The neutral point defect V_{N} (site 7 of 8) in SnGeSi4N8 [#6] (supercell of 28 atoms) was studied in DFT-PBE, where its largest displacement magnitude among host-lattice atoms equals 0.185 Å.
Within DFT-PBE, a neutral N interstitial in AlCu [R-3m] (32-atom cell) is found to have a largest displacement magnitude among host-lattice atoms of 0.165 Å.
Within r²SCAN+D3(BJ), the neutral point defect H_{i} in ScSb3Se4Te2 [#8] (supercell of 30 atoms) is found to have a largest displacement magnitude among host-lattice atoms of 0.212 Å.
The neutral point defect P_{i} in ordered AlP0.5As0.5 [#160] (in-plane biaxial strain of -1%, (0001) orientation (pseudocubic {111}), 28-atom simulation cell) was studied in DFT-PBEsol, where its largest displacement magnitude among host-lattice atoms equals 1.102 Å.
The neutral point defect Cu_{i} in monoclinic Ag2Te (supercell of 24 atoms) was studied in DFT-r2SCAN, where its largest displacement magnitude among host-lattice atoms equals 0.351 Å.
Within DFT-PBEsol, the neutral point defect B_{i} in Pt [#225] (supercell of 27 atoms) is found to have a largest displacement magnitude among host-lattice atoms of 0.096 Å.
The neutral point defect Li_{i} in Cu2InAlO4 [#166] (supercell of 32 atoms) was studied in DFT-PBE, where its largest displacement magnitude among host-lattice atoms equals 0.279 Å.
A neutral O interstitial in Ge2SiN4 [R3m] (28-atom cell) was studied in DFT-PBEsol, where its largest displacement magnitude among host-lattice atoms equals 0.488 Å.
The neutral point defect O_{i} in wurtzite SnC (supercell of 36 atoms) was studied in DFT-PBEsol, where its largest displacement magnitude among host-lattice atoms equals 0.554 Å.
The neutral point defect H_{i} in TiS2 [#164] (supercell of 27 atoms) was studied in PBE+D3(BJ), where its largest displacement magnitude among host-lattice atoms equals 0.114 Å.
The neutral point defect H_{i} in H2InCrO4 [#6] (supercell of 32 atoms) was studied in DFT-PBE, where its largest displacement magnitude among host-lattice atoms equals 0.214 Å.
Within DFT (LDA), the neutral point defect C_{i} in ordered Ta0.25Nb0.75N [#25] (supercell of 32 atoms) is found to have a largest displacement magnitude among host-lattice atoms of 0.735 Å.
The neutral point defect O_{i} in CaSeO4 [#180] (supercell of 36 atoms) was studied in DFT-PBEsol, where its largest displacement magnitude among host-lattice atoms equals 1.431 Å.
Within DFT-PBE, the neutral point defect Si_{i} in ordered Sn0.2Si0.8C [#156] (supercell of 30 atoms) is found to have a largest displacement magnitude among host-lattice atoms of 0.329 Å.
The neutral point defect H_{i} in NbMoN2 [#194] (supercell of 32 atoms) was studied in DFT-PBE, where its largest displacement magnitude among host-lattice atoms equals 0.103 Å.
The neutral point defect N_{i} in Hf2ZrCN2 [#156] (supercell of 24 atoms) was studied in DFT-PBEsol, where its largest displacement magnitude among host-lattice atoms equals 0.181 Å.
Within DFT-PBEsol, the neutral point defect Cu_{i} in KCu3O2 [#166] (supercell of 24 atoms) is found to have a largest displacement magnitude among host-lattice atoms of 2.185 Å.
The neutral point defect Xe_{i} in NaCuSe [#129] (supercell of 24 atoms) was studied in DFT-PBEsol, where its largest displacement magnitude among host-lattice atoms equals 2.389 Å.
The neutral point defect Hg_{i} in montroydite (HgO) (supercell of 32 atoms) was studied in r²SCAN+D3(BJ), where its largest displacement magnitude among host-lattice atoms equals 0.743 Å.
Within DFT-PBEsol, the neutral point defect V_{Cu} in CuInPI [#24] (supercell of 32 atoms) is found to have a largest displacement magnitude among host-lattice atoms of 0.238 Å.
Within DFT-r2SCAN, the neutral point defect O_{i} in LiCr3O8 [#58] (supercell of 48 atoms) (remark: not the ground state) is found to have a largest displacement magnitude among host-lattice atoms of 0.364 Å.
A neutral O interstitial in rock-salt NbC [Fm-3m] (32-atom cell) was studied in DFT-PBE, where its largest displacement magnitude among host-lattice atoms equals 0.318 Å.
The neutral point defect Li_{i} in MgHfTa2O8 [#3] (supercell of 24 atoms) was studied in DFT-PBE, where its largest displacement magnitude among host-lattice atoms equals 0.161 Å.
The neutral point defect C_{i} in A15 Mo3Al [#223] (supercell of 32 atoms) was studied in DFT-PBEsol, where its largest displacement magnitude among host-lattice atoms equals 0.362 Å.
The neutral point defect S_{i} in MoSeS [#164] (+3.6% biaxial strain in the (0001) plane of the ordered structure, 24-atom supercell) was studied in rev-vdW-DF2 (remark: doubtful: the cells may differ in a second way, such as a distortion that only some of them made, so their differences needn't come from the stated change), where its largest displacement magnitude among host-lattice atoms equals 1.012 Å.
Within DFT-r2SCAN, a neutral H interstitial in WO3 [Pm-3m] (32-atom cell) is found to have a largest displacement magnitude among host-lattice atoms of 0.005 Å.
The neutral point defect Se_{i} in ordered InSe0.5S0.5 [#160] (supercell of 28 atoms) was studied in PBE+D3(BJ), where its largest displacement magnitude among host-lattice atoms equals 1.273 Å.
Within PBE+D3(BJ), the neutral point defect H_{i} in 2H-TaS2 [#194] (supercell of 24 atoms) is found to have a largest displacement magnitude among host-lattice atoms of 0.043 Å.
The neutral point defect Pb_{i} in PbSi4C5 [#160] (supercell of 30 atoms) was studied in DFT-PBE, where its largest displacement magnitude among host-lattice atoms equals 1.540 Å.
Within DFT-r2SCAN, the neutral point defect V_{N} (next to 1 Si) in ordered Sn1.5Si1.5N4 [#174] (supercell of 28 atoms) (remark: doubtful: the cell's symmetry or starting geometry may have kept it from a lower structure) is found to have a largest displacement magnitude among host-lattice atoms of 0.784 Å.
The neutral point defect K_{i} in KNaSb2O6 [#146] (supercell of 30 atoms) was studied in DFT-PBE, where its largest displacement magnitude among host-lattice atoms equals 2.136 Å.
The neutral point defect N_{i} in Co2NiSi6 [#164] (supercell of 36 atoms) was studied in DFT-PBE, where its largest displacement magnitude among host-lattice atoms equals 0.326 Å.